Q: What does DFT (PBE) give for Ru7Co in Pmmm (under biaxial strain of +2.4% in the (001) plane)?
A: The near-Fermi-level density of states (DOS, window half-width ≈ 0.2 eV) is 1.265 states/eV per atom, the spin polarization P close to the Fermi level is -8.00 %, the maximum site-projected spin moment is 1.281 Bohr magnetons, the energy difference ΔE with respect to the unstrained lattice is 26.98 meV atom⁻¹ and the direction-averaged in-plane stress σip (positive for tension) is 13.11 GPa.

Q: What does r2SCAN+D3(BJ)-ATM give for Pd7Ga3 in C2/m (under biaxial strain of -2% in the (001) plane)?
A: The near-Fermi-level density of states (DOS, window half-width ≈ 0.2 eV) is 0.262 states/eV per atom.

Task: estimate the DFT (PBEsol) result for beta-LiPb in Pm-3m.
Answer: near-Fermi-level density of states (DOS, window half-width ≈ 0.2 eV) 0.356 states/eV per atom and average vF 13.70 10⁵ m/s

Q: What does DFT (PBE) give for NiPdGeSi in Pm (under biaxial strain of -2% in the (100) plane)?
A: The near-Fermi-level density of states (DOS, window half-width ≈ 0.2 eV) is 0.264 states/eV per atom.

Q: What does DFT (PBEsol) give for Fe3PtB4 in Imm2 (in the unit cell of Fe3NiB4)?
A: The near-Fermi-level density of states (DOS, window half-width ≈ 0.2 eV) is 0.587 states/eV per atom, the spin polarization P close to the Fermi level is -53.61 % and the maximum site-projected spin moment is 1.104 Bohr magnetons.

Task: estimate the DFT (LDA) result for CoNiSi2 in Pmn21.
Answer: near-Fermi-level density of states (DOS, window half-width ≈ 0.2 eV) 0.326 states/eV per atom

Q: What does DFT (r2SCAN) give for VWMoSi6 in Fmm2 (shear strain of +6.75% between the [100] and [010] directions)?
A: The near-Fermi-level density of states (DOS, window half-width ≈ 0.2 eV) is 0.326 states/eV per atom.

Q: What does AM05 give for TaWSi4 in Cmmm (uniaxial strain ε = -2.25% along [001])?
A: The near-Fermi-level density of states (DOS, window half-width ≈ 0.2 eV) is 0.241 states/eV per atom.

Task: estimate the DFT (r2SCAN) result for LuNi2 Laves phase in Fd-3m (+0.8% uniaxial strain along [001]).
Answer: near-Fermi-level density of states (DOS, window half-width ≈ 0.2 eV) 0.618 states/eV per atom

Task: estimate the DFT (r2SCAN) result for K2ReF4Cl2 in P4/mmm (remark: doubtful).
Answer: near-Fermi-level density of states (DOS, window half-width ≈ 0.2 eV) 0.354 states/eV per atom

Task: estimate the DFT (PBEsol) result for Hf4BNS2 in P-3m1 (in the unit cell of Ti4BNS2) (remark: doubtful).
Answer: near-Fermi-level density of states (DOS, window half-width ≈ 0.2 eV) 0.102 states/eV per atom

Q: What does DFT (r2SCAN) give for SrCu2As2 in P-3m1 (under biaxial strain of -2.4% in the (0001) plane)?
A: The near-Fermi-level density of states (DOS, window half-width ≈ 0.2 eV) is 0.536 states/eV per atom, the energy difference ΔE with respect to the unstrained lattice is 7.241 meV atom⁻¹ and the direction-averaged in-plane stress σip (positive for tension) is -2.509 GPa.

Task: estimate the DFT (LDA) result for Ti4ZnSnN2 in P-6m2 (under biaxial strain of +0.5% in the (0001) plane).
Answer: near-Fermi-level density of states (DOS, window half-width ≈ 0.2 eV) 0.569 states/eV per atom, energy difference ΔE with respect to the unstrained lattice 0.402 meV atom⁻¹ and direction-averaged in-plane stress σip (positive for tension) 1.424 GPa

Q: What does vdW-DF2 give for PtNiGeSi in Pmn21?
A: The near-Fermi-level density of states (DOS, window half-width ≈ 0.2 eV) is 0.259 states/eV per atom.

Task: estimate the rSCAN result for Pt3Zn3As2 in Pmm2.
Answer: near-Fermi-level density of states (DOS, window half-width ≈ 0.2 eV) 0.406 states/eV per atom

Q: What does DFT (LDA) give for HfV2O6 in C222 (ferromagnetic)?
A: The near-Fermi-level density of states (DOS, window half-width ≈ 0.2 eV) is 0.359 states/eV per atom, the spin polarization P close to the Fermi level is 53.25 % and the maximum site-projected spin moment is 0.642 Bohr magnetons.

Q: What does DFT (r2SCAN) give for Zn3SnTe4 in P4/mmm?
A: The near-Fermi-level density of states (DOS, window half-width ≈ 0.2 eV) is 0.268 states/eV per atom.

Task: estimate the DFT (PBE) result for AlCu in P-6m2 (in the unit cell of TiCu).
Answer: near-Fermi-level density of states (DOS, window half-width ≈ 0.2 eV) 0.259 states/eV per atom and average vF 9.684 10⁵ m/s

Task: estimate the DFT (LDA) result for RuSi2 in Fm-3m (in the unit cell of NiSi2).
Answer: near-Fermi-level density of states (DOS, window half-width ≈ 0.2 eV) 0.608 states/eV per atom and average vF 6.355 10⁵ m/s

Q: What does DFT (PBE) give for TaGe in I4_1md?
A: The near-Fermi-level density of states (DOS, window half-width ≈ 0.2 eV) is 0.880 states/eV per atom, the average vF is 2.300 10⁵ m/s, the Voigt–Reuss–Hill shear modulus is 42.07 GPa, the Hill Young's modulus EH is 115.9 GPa, the stiffness matrix element C11 is 201.5 GPa and the stiffness matrix element C12 is 174.2 GPa.

Q: What does PBE+D3(BJ) give for ReWS2Se2 in P3m1?
A: The near-Fermi-level density of states (DOS, window half-width ≈ 0.2 eV) is 0.495 states/eV per atom.

Task: estimate the DFT (r2SCAN) result for Ba2RuTaO6 in Fm-3m.
Answer: near-Fermi-level density of states (DOS, window half-width ≈ 0.2 eV) 0.337 states/eV per atom, spin polarization P close to the Fermi level -99.83 % and maximum site-projected spin moment 0.783 Bohr magnetons

Q: What does DFT (r2SCAN) give for Ac2ZnGe in Fm-3m (in the unit cell of Ac2ZnSn)?
A: The near-Fermi-level density of states (DOS, window half-width ≈ 0.2 eV) is 0.852 states/eV per atom, the average vF is 4.147 10⁵ m/s, the Voigt–Reuss–Hill shear modulus is 17.72 GPa, the Hill Young's modulus EH is 45.21 GPa, the stiffness matrix element C11 is 55.61 GPa and the stiffness matrix element C12 is 22.60 GPa.

Q: What does LAK give for HfZrSiGe in Pm (under biaxial strain of -2% in the (001) plane)?
A: The near-Fermi-level density of states (DOS, window half-width ≈ 0.2 eV) is 0.276 states/eV per atom.

Task: estimate the DFT (PBEsol) result for Co3Ag in P-6m2.
Answer: near-Fermi-level density of states (DOS, window half-width ≈ 0.2 eV) 0.961 states/eV per atom, average vF 2.891 10⁵ m/s, spin polarization P close to the Fermi level -65.64 %, maximum site-projected spin moment 1.615 Bohr magnetons, isotropically averaged Drude plasma energy 5.644 eV and basal-plane Drude plasma energy ħω_p 5.947 eV

Q: What does DFT (PBE) give for CrNb2CN2 in Immm?
A: The near-Fermi-level density of states (DOS, window half-width ≈ 0.2 eV) is 0.530 states/eV per atom, the spin polarization P close to the Fermi level is 26.29 % and the maximum site-projected spin moment is 2.609 Bohr magnetons.

Q: What does DFT (r2SCAN) give for MgSi2 in R-3m (uniaxial strain ε = -0.8% along [0001])?
A: The near-Fermi-level density of states (DOS, window half-width ≈ 0.2 eV) is 0.240 states/eV per atom and the average vF is 7.752 10⁵ m/s.

Q: What does DFT (PBEsol) give for Fe4Co in Fmmm (uniaxial strain ε = +3% along [100]) (remark: doubtful)?
A: The near-Fermi-level density of states (DOS, window half-width ≈ 0.2 eV) is 1.006 states/eV per atom.

Task: estimate the PW91 result for Hf2CoPt3Si4 in C222 (remark: doubtful: the smearing may have much effect on the result).
Answer: near-Fermi-level density of states (DOS, window half-width ≈ 0.2 eV) 0.528 states/eV per atom, spin polarization P close to the Fermi level 12.67 % and maximum site-projected spin moment 0.628 Bohr magnetons

Task: estimate the DFT (r2SCAN) result for BaCaPd4Sb4 in I4/mmm.
Answer: near-Fermi-level density of states (DOS, window half-width ≈ 0.2 eV) 0.325 states/eV per atom

Task: estimate the DFT (PBE) result for BiVTe4 in C2/m.
Answer: near-Fermi-level density of states (DOS, window half-width ≈ 0.2 eV) 0.831 states/eV per atom, spin polarization P close to the Fermi level 42.07 % and maximum site-projected spin moment 1.423 Bohr magnetons

Task: estimate the r2SCAN+rVV10 result for PbZn2Ge2 in I4/mmm.
Answer: near-Fermi-level density of states (DOS, window half-width ≈ 0.2 eV) 0.265 states/eV per atom